With r2SCAN, we obtain for a Zn atom (bonded to 4 O; 3.54 Å from the defect) at interstitial H (charge -1; as H on metal; nearest metals Zn at 1.7 Å, In at 1.9 Å, Zn at 3.0 Å, Ga at 3.3 Å and Ga at 3.5 Å) in low-density amorphous InGaZnO4 (5.53 g/cm³) (remark: not checked against measurements; a learned potential made the glass; usually not the lowest form at this charge; without the cell's charged background, about 0.2 eV higher per unit of positive charge; with the core hole its sign may differ) an initial-state Zn 1s binding-energy shift (relative to its element's mean in the defect-free film) of 0.17 eV and an initial-state Zn 1s binding-energy shift (relative to the same atom without the defect) of -0.22 eV.
Calculations on a Zn atom (bonded to 4 O; 2.43 Å from the defect) at an O vacancy holding one H (charge -1; as H on metal; the missing O was bonded to 2 In and 2 Zn; nearest metals Zn at 1.8 Å, In at 2.0 Å, In at 2.3 Å, Zn at 2.4 Å and Zn at 3.3 Å) in In-Zn-O in the amorphous phase (In:Zn at. ratio 1:3) with r2SCAN (remark: not checked against measurements; a learned potential made the glass; it may ionize in a larger cell; metals trap two of the electrons, and in HSE06 such forms are almost never as stable as charge +1; without the cell's charged background, about 0.2 eV higher per unit of positive charge; with the core hole its sign may differ) yield an initial-state Zn 1s binding-energy shift (relative to its element's mean in the defect-free film) of 0.31 eV and an initial-state Zn 1s binding-energy shift (relative to the same atom without the defect) of 0.07 eV.
Calculations on a Zn atom (with a share of the trapped electrons; neighbours O at 1.90, 2.03 and 2.14 Å; nearest metal In at 2.45 Å; 2.64 Å from the defect) at interstitial H (charge -1; as a hydroxyl; nearest metals Ga at 2.5 Å, Zn at 2.6 Å, Zn at 2.6 Å, In at 2.6 Å and Zn at 2.7 Å) in non-crystalline In–Ga–Zn oxide with [In]:[Ga]:[Zn] = 1:1:4 with r2SCAN (remark: not checked against measurements; a learned potential made the glass; it may ionize in a larger cell; metals trap two of the electrons, and in HSE06 such forms are almost never as stable as charge +1; without the cell's charged background, about 0.2 eV higher per unit of positive charge; with the core hole its sign may differ) yield an initial-state Zn 1s binding-energy shift (relative to its element's mean in the defect-free film) of 0.50 eV and an initial-state Zn 1s binding-energy shift (relative to the same atom without the defect) of 0.51 eV.